Simulation summary

RuNb2Si2 (No. 127)
functional: DFT (r2SCAN)
mean Bader charge (Nb): 1.06 e
mean Bader charge (Ru): -1.30 e
mean Bader charge (Si): -0.41 e

Cu2GdO4 (No. 15)
functional: DFT (r2SCAN)
mean Bader charge (Gd): 2.19 e
mean Bader charge (Cu): 1.19 e
mean Bader charge (O): -1.14 e

BeEuSm2O5 (No. 14)
functional: DFT (r2SCAN)
mean Bader charge (Sm): 2.14 e
mean Bader charge (Eu): 1.54 e
mean Bader charge (Be): 1.74 e
mean Bader charge (O): -1.51 e

Cu3Ni (No. 47)
functional: DFT (r2SCAN)
mean Bader charge (Ni): -0.07 e
mean Bader charge (Cu): 0.02 e

CrAg2Cl6 (No. 2)
functional: r2SCAN+U+rVV10
mean Bader charge (Ag): 0.74 e
mean Bader charge (Cr): 1.66 e
mean Bader charge (Cl): -0.52 e

Rh2GeSb (P21/m)
functional: DFT (r2SCAN)
mean Bader charge (Rh): -0.46 e
mean Bader charge (Ge): 0.41 e
mean Bader charge (Sb): 0.51 e

V2Pd13 (P-1)
functional: DFT (r2SCAN)
mean Bader charge (V): 1.28 e
mean Bader charge (Pd): -0.20 e

PdTl2I2Br2 (No. 25)
functional: r2SCAN+rVV10
mean Bader charge (Tl): 0.66 e
mean Bader charge (Pd): 0.30 e
mean Bader charge (I): -0.31 e
mean Bader charge (Br): -0.50 e

Sr3NbAs4 (Pnma)
functional: r2SCAN+rVV10
mean Bader charge (Sr): 1.43 e
mean Bader charge (Nb): 1.19 e
mean Bader charge (As): -1.37 e

K2Cs (No. 194)
functional: DFT (r2SCAN)
mean Bader charge (Cs): 0.48 e

SnMn3Cs4Br12 (No. 229)
functional: r2SCAN+U+rVV10
mean Bader charge (Cs): 0.86 e
mean Bader charge (Mn): 1.36 e
mean Bader charge (Sn): 1.23 e
mean Bader charge (Br): -0.73 e

IrCo2Nb2 (No. 127)
functional: DFT (r2SCAN)
mean Bader charge (Nb): 1.31 e
mean Bader charge (Co): -0.69 e
mean Bader charge (Ir): -1.23 e

VPt8Zn2 (C2/m)
functional: DFT (r2SCAN)
mean Bader charge (V): 1.44 e
mean Bader charge (Pt): -0.36 e
mean Bader charge (Zn): 0.71 e

AuYBaTe3 (No. 12)
functional: r2SCAN+rVV10
mean Bader charge (Ba): 1.38 e
mean Bader charge (Y): 1.86 e
mean Bader charge (Au): -0.31 e
mean Bader charge (Te): -0.98 e

Ga2SrSi2 (No. 164)
functional: DFT (r2SCAN)
mean Bader charge (Sr): 1.36 e
mean Bader charge (Ga): 0.22 e
mean Bader charge (Si): -0.90 e

In2AuY (No. 123)
functional: DFT (r2SCAN)
mean Bader charge (Y): 1.60 e
mean Bader charge (Au): -1.21 e
mean Bader charge (In): -0.19 e

GaCr6ScGe5 (No. 6)
functional: DFT (r2SCAN)
mean Bader charge (Sc): 1.57 e
mean Bader charge (Cr): 0.46 e
mean Bader charge (Ga): -0.21 e
mean Bader charge (Ge): -0.82 e

AuIrTa (No. 44)
functional: DFT (r2SCAN)
mean Bader charge (Ta): 1.56 e
mean Bader charge (Ir): -0.89 e
mean Bader charge (Au): -0.67 e

MgFe6Al6 (Immm)
functional: DFT (r2SCAN)
mean Bader charge (Mg): 1.62 e
mean Bader charge (Fe): -1.30 e
mean Bader charge (Al): 1.03 e

YAu2Al3 (C2/m)
functional: DFT (r2SCAN)
mean Bader charge (Y): 1.77 e
mean Bader charge (Au): -3.09 e
mean Bader charge (Al): 1.47 e

ZnNi2Si (No. 123)
functional: DFT (r2SCAN)
mean Bader charge (Ni): -0.44 e
mean Bader charge (Zn): 0.25 e
mean Bader charge (Si): 0.63 e

GaHf3C (No. 63)
functional: DFT (r2SCAN)
mean Bader charge (Hf): 1.34 e
mean Bader charge (Ga): -1.71 e
mean Bader charge (C): -2.32 e

AlGaZnSc (No. 47)
functional: DFT (r2SCAN)
mean Bader charge (Sc): 1.37 e
mean Bader charge (Zn): -0.58 e
mean Bader charge (Ga): -0.92 e
mean Bader charge (Al): 0.12 e

Rb2Li4Gd4S9 (C2/m)
functional: DFT (r2SCAN)
mean Bader charge (Rb): 0.82 e
mean Bader charge (Li): 0.88 e
mean Bader charge (Gd): 1.93 e
mean Bader charge (S): -1.43 e

In2PtNiMg2Li2 (No. 115)
functional: DFT (r2SCAN)
mean Bader charge (Li): 0.84 e
mean Bader charge (Mg): 1.53 e
mean Bader charge (Ni): -1.46 e
mean Bader charge (Pt): -2.38 e
mean Bader charge (In): -0.45 e

AuTm (No. 63)
functional: DFT (r2SCAN)
mean Bader charge (Tm): 1.67 e
mean Bader charge (Au): -1.67 e

HfPu3Rb4S8 (No. 166)
functional: r2SCAN+rVV10
mean Bader charge (Rb): 0.79 e
mean Bader charge (Pu): 1.72 e
mean Bader charge (Hf): 2.23 e
mean Bader charge (S): -1.32 e

Tl2CuCdCl6 (I4/m)
functional: r2SCAN+U+rVV10
mean Bader charge (Tl): 0.78 e
mean Bader charge (Cu): 1.03 e
mean Bader charge (Cd): 1.22 e
mean Bader charge (Cl): -0.64 e

Cs2CaTe2O6 (No. 166)
functional: DFT (r2SCAN)
mean Bader charge (Cs): 0.87 e
mean Bader charge (Ca): 1.63 e
mean Bader charge (Te): 2.16 e
mean Bader charge (O): -1.28 e

Ag3SeF8 (No. 21)
functional: DFT (r2SCAN)
mean Bader charge (Ag): 0.98 e
mean Bader charge (Se): 2.31 e
mean Bader charge (F): -0.66 e

Cu5Pt2Pd5 (No. 12)
functional: DFT (r2SCAN)
mean Bader charge (Pd): -0.15 e
mean Bader charge (Pt): -0.33 e
mean Bader charge (Cu): 0.29 e

ZrSrGe2O7 (No. 5)
functional: DFT (r2SCAN)
mean Bader charge (Sr): 1.66 e
mean Bader charge (Zr): 2.74 e
mean Bader charge (Ge): 2.49 e
mean Bader charge (O): -1.34 e